First-principles data

| Crystal | Space group | Case | Method | Remark | Result |
|---|---|---|---|---|---|
| monoclinic HfO2 | P21/c | interstitial H next to interstitial H, charge -1, spin 1/2, about Ci symmetry, nucleus: Hf with 2 H at 2.05 to 2.49 Å and 7 O at 2.07 to 2.28 Å, 2.05 Å from the atom with the most spin, mean of 2 alike | PBEsol on HSE06 geometries | this charge is never the stable one | net unpaired spin inside the atomic Voronoi polyhedron 0.118 electrons |
| diamond cubic Si | - | substitutional Re dopant (Re_{Si}), charge 0, spin 1/2, about D2d symmetry, nucleus: Si with 3 Si at 2.36 to 2.37 Å and 1 Re at 2.37 Å, 2.37 Å from the atom with the most spin, mean of 4 alike | PBEsol on HSE06 geometries | another electronic state than HSE06's; not a gapped ground state in this method | net unpaired spin inside the atomic Voronoi polyhedron 0.002 electrons |
| 4H-CSi | - | complex formed by a Si vacancy and a F substitutional on C (V_{Si}–F_{C}), 4H polytype, charge +2, spin 3/2, on the hexagonal site of Si and the quasi-cubic site of C, about Cs symmetry, nucleus: Si with 4 C at 1.84 to 1.89 Å, 1.84 Å from the atom with the most spin | DD-PBE0 on HSE06 geometries | a state with opposed spins is lower; not HSE06's ground state | net unpaired spin inside the atomic Voronoi polyhedron 0.014 electrons |
| beta-N₄Si₃ | P6₃/m | Ta in an interstitial position (Taᵢ), charge +2, spin 3/2, about S6 symmetry, nucleus: Ta with 6 N at 2.37 Å, part of the defect and with the most spin | HSE06 | - | net unpaired spin inside the atomic Voronoi polyhedron 2.245 electrons; local s-channel spin population (PAW-sphere projection) 0.591 electrons; atomic p spin population ρp (PAW sphere) -0.003 electrons; Nd↑ − Nd↓ in the atom's PAW sphere 1.848 electrons; atomic f spin population ρf (PAW sphere) 0.001 electrons |
| alpha-quartz O₂Si | - | complex formed by F in an interstitial position and an Al substitutional on Si (Fᵢ–Al_{Si}), charge +1, spin 1/2, about C1 symmetry, nucleus: F with 1 O at 1.41 Å, part of the defect, 2.98 Å from the atom with the most spin | r2SCAN on HSE06 geometries | a lower, rearranged state exists; HSE06, which gave the structure, may spread the hole too far | net unpaired spin inside the atomic Voronoi polyhedron -0.001 electrons |
| Si2N2O | Cmc21 | Fe on Si's site, charge -2, spin 2, about C1 symmetry, nucleus: Si with 1 O at 1.64 Å and 3 N at 1.64 to 1.75 Å, 3.04 Å from the atom with the most spin | PBEsol on HSE06 geometries | - | net unpaired spin inside the atomic Voronoi polyhedron 0.008 electrons |